Simulation summary

Cs2K4Mg2O5 [C2/m]
functional: DFT-r2SCAN
mean Bader basin volume V_Bader of Cs: 36.9 Å³
mean Bader basin volume V_Bader of K: 20.5 Å³
mean Bader basin volume V_Bader of Mg: 6.4 Å³
mean Bader basin volume V_Bader of O: 22.5 Å³

RbKZnH4 [Cmcm]
functional: r2SCAN shifted to the HSE06 gap
direct-transition absorption onset at α = 1 × 10⁴ cm⁻¹: 5.08 eV
computed onset–gap separation (E_onset − E_gap): 0.77 eV
direct-transition absorption onset at α = 10 × 10⁴ cm⁻¹: 5.50 eV
direct optical absorption coefficient α at λ = 589 nm: 0.00 per μm
ideal solar conversion efficiency of a 0.5 micron thick PV cell without phonon-assisted absorption: 0.0 %

Rb2TeSe2 [Cmc21]
functional: r2SCAN+rVV10
bulk-to-shear modulus ratio: 1.59
longitudinal wave velocity: 2.77 km s⁻¹
transverse wave speed c_T: 1.62 km s⁻¹
mean sound velocity v_m: 1.80 km s⁻¹
Debye temperature: 164 K
amorphous limit of the lattice thermal conductivity: 0.32 W/(m·K)

Mn3Ir4Al [Pmmm]
functional: DFT-r2SCAN
computed band gap with SOC: 0.00 eV

ScAm(BO3)2 [R-3]
functional: DFT-r2SCAN
m_h (∥ ab): 6.3 m₀
c-axis hole mass m_h,c: 10 m₀

Sm2Te5 [Cmcm]
functional: r2SCAN+rVV10
total DOS at the Fermi energy calculated with SOC: 0.17 per eV per atom

Ca2Zn3Ga4Ge [P-4m2]
functional: DFT-r2SCAN
ε″ (interband, 3 eV): 22
ε″ (interband, 5 eV): 5.9

Ti6Fe5Ru [Immm]
functional: DFT-r2SCAN
mean imaginary part of the interband dielectric function from 800 to 2500 nm: 18

MgTi2Pd8 [C2/m]
functional: DFT-r2SCAN
ε″ (interband, 0.5 eV): 74
ε″ (interband, 0.75 eV): 50
ε″ (interband, 1 eV): 41
ε″ (interband, 1.25 eV): 36
ε″ (interband, 1.5 eV): 32
ε″ (interband, 2 eV): 28

CaMg2Pd9 [P4/mmm]
functional: DFT-r2SCAN
shortest Mg–Pd bond length: 2.76 Å
closest Pd–Pd contact distance: 2.76 Å
shortest Ca–Pd bond length: 2.82 Å

MgRh2PdB [P4/mmm]
functional: DFT-r2SCAN
formation energy per atom: -0.43 eV per atom

Ni2Cu3Au2 [C2/m]
functional: DFT-r2SCAN
partial DOS of Ni 3d states at E_F per eV and Ni atom: 0.82
partial DOS of Cu 3d states at E_F per eV and Cu atom: 0.10
partial DOS of Au 5d states at E_F per eV and Au atom: 0.097

C26H16N4O4 [P-1]
functional: r2SCAN+rVV10
compression modulus: 16 GPa

VCrMn2 [Fm-3m]
functional: DFT-r2SCAN
absorption cross section per unit volume of a small sphere in water from 400 to 700 nm: 12 μm²/μm³
absorption cross section per unit volume of a small sphere in water from 700 to 1350 nm: 6.4 μm²/μm³

La4MgZn2Al [R-3m]
functional: DFT-r2SCAN
compression modulus: 43 GPa

PrHoH2Br4 [P-6m2]
functional: r2SCAN+rVV10
remark: 4f levels left out
E_hull: 16 meV/atom
ρ_calc: 5.65 g/cm³

Zr6SnBi [Pm-3]
functional: DFT-r2SCAN
perceptual lightness L*: 78
CIE a*: 3
color parameter b*: 9
C* (CIELAB color): 10

Mg2AlO2(BO3) [Pbam]
functional: DFT-r2SCAN
main component V_zz of the EFG tensor at Al: 2.37 ×10²¹ V/m²
(V_xx − V_yy)/V_zz at the Al site: 0.68
magnitude of the Al quadrupole coupling constant: 8.40 MHz
Al NQR frequency ν_NQR (highest line): 2.34 MHz
main component V_zz of the EFG tensor at B: 2.73 ×10²¹ V/m²
(V_xx − V_yy)/V_zz at the B site: 0.10

Rb5LaMo4O16 [P2/m]
functional: DFT-r2SCAN
effective electron mass in the b direction: 4.2 m₀
electron effective mass at 4° from the a axis: 11 m₀
m_e* at 4° from the ab-plane normal: 50 m₀

C9H7ClN2S2 [P21]
functional: r2SCAN+rVV10
main component V_zz of the EFG tensor at Cl: 36.3 ×10²¹ V/m²
(V_xx − V_yy)/V_zz at the Cl site: 0.08
magnitude of the Cl quadrupole coupling constant: 71.8 MHz
Cl NQR frequency ν_NQR (highest line): 35.9 MHz

Y3Ni3Cu [Cmcm]
functional: DFT-r2SCAN
bare plasma frequency ω_pl: 2.87 eV
rms electron group velocity at E_F: 2.99 ×10⁵ m/s
product of resistivity and mean free path: 19.6 ×10⁻¹⁶ Ω m²
minimum plasma frequency: 1.77 eV
largest principal plasma frequency: 4.07 eV
ρ_0λ along the best axis: 10.5 ×10⁻¹⁶ Ω m²

Ho5Pt3 [P63/mcm]
functional: DFT-r2SCAN
formation energy per atom: -1.13 eV per atom

FeTiO3 [Cmcm]
functional: r2SCAN+U
c-axis electron effective mass: 1.5 m₀
electron effective mass along the a axis: 2.0 m₀
effective electron mass in the b direction: 36 m₀

Ca6Zn2Al [Immm]
functional: DFT-r2SCAN
remark: metallic, and in good metals electrons carry most of the heat
bulk-to-shear modulus ratio: 1.82
longitudinal wave velocity: 4.52 km s⁻¹
transverse wave speed c_T: 2.54 km s⁻¹
mean sound velocity v_m: 2.83 km s⁻¹
Debye temperature: 268 K
amorphous limit of the lattice thermal conductivity: 0.54 W/(m·K)